Calculated properties

With r²SCAN+rVV10, we obtain for orthorhombic BiClS (space group #62) a V_zz at the Bi nucleus of -21.0 ×10²¹ V/m², an asymmetry parameter η of the Bi EFG tensor of 0.97, an unsigned quadrupole coupling constant (QCC) of Bi of 214 MHz, a max. NQR freq. (Bi) of 32.9 MHz, a V_zz at the S nucleus of -3.35 ×10²¹ V/m² and an asymmetry parameter η of the S EFG tensor of 0.33.
With r²SCAN+U, we obtain for tetragonal BaLaNiO4 (space group #107) a μ_0M of 0.12 T and a spin polarization at the Fermi level of 100 %.
With r²SCAN, we obtain for tetragonal Rh5VZn2 (space group #139) a G-modulus of 112 GPa, a modulus of elasticity in tension of 289 GPa, a Poisson's ratio σ of 0.29, a volumetric mass density of 10.8 g cm⁻³, a bulk modulus under hydrostatic loading of 228 GPa and a universal elastic anisotropy index of 0.83.
With r²SCAN, we obtain for stage-1 C8Rb a calculated VBM–CBM gap of 0.00 eV. Experiment gives it a band gap of 0 eV (a metal, no gap).
Calculations on orthorhombic B4CrW3 (space group #44) with r²SCAN yield an E_f of -0.40 eV atom⁻¹.
With r²SCAN, we obtain for tetragonal ordered Rb0.5Na0.5ZnF3 (space group #123) an E_f of -2.76 eV atom⁻¹.
With r²SCAN, we obtain for tetragonal Cu2DyGdO2S2 (space group #99) an energy separation to the next valence band of the same spin of 0.00 eV.
Calculations on orthorhombic CuH5MgNa2 (space group #36) with r²SCAN yield an electron effective mass for density of states calculations of 4.2 m_0, a N_c at 300 K of 2.2e+20 cm⁻³, a CB1–CB2 separation of 0.00 eV, an effective hole mass of 1.4 m_0, a hole density-of-states effective mass of 3.1 m_0 and an effective DOS N_v (T = 300 K) of 1.4e+20 cm⁻³.
Calculations on Pb2CoPuO6 (space group C2/m) with r²SCAN+U shifted to the HSE06 gap yield a calculated absorption onset relative to the band gap of 0.27 eV, a direct absorption onset at α = 10 μm⁻¹ of 2.64 eV, an absorption coefficient at 589 nm from direct transitions of 3.8 per μm and an ideal solar conversion efficiency of a 0.5 micron thick PV cell without phonon-assisted absorption of 18.6 %.
Calculations on monoclinic As2CaFeO7 (space group #14) with r²SCAN+U yield a magnetization M of 0.00 μB per atom.
Calculations on tetragonal Au3Ba2MgSb4 (space group #115) with r²SCAN+rVV10 yield an optical dielectric constant (real part, 633 nm) of 9.4 and an ε″(633 nm) of 14.
With r²SCAN, we obtain for tetragonal BiGaIn14 (space group #123) an Im ε_inter at ħω = 3 eV of 5.8 and an Im ε_inter at ħω = 5 eV of 1.2.
Calculations on orthorhombic Li4O4Si (space group #63) with r²SCAN yield an incompressibility of 98 GPa.
Calculations on hexagonal Cu4Sn2Ti3 (space group #189) with r²SCAN yield a N(E_F) with SOC of 0.59 per eV per atom.
With r²SCAN, we obtain for rhombohedral Mn2S6ScZr (space group #146) a C11 of 120 GPa, a C12 of 66.3 GPa, a C13 of 60.8 GPa, a C33 of 129 GPa, a C44 of 29.4 GPa and a C14 of -6.3 GPa.
Calculations on YRh2PdB (space group P4/mmm) with r²SCAN yield a Fermi-level DOS projected onto Y 4d orbitals (per eV per Y atom) of 0.014, a Fermi-level DOS projected onto Rh 4d orbitals (per eV per Rh atom) of 0.044, a Fermi-level DOS projected onto Pd 4d orbitals (per eV per Pd atom) of 0.024 and a Fermi-level DOS projected onto B 2p orbitals (per eV per B atom) of 0.054.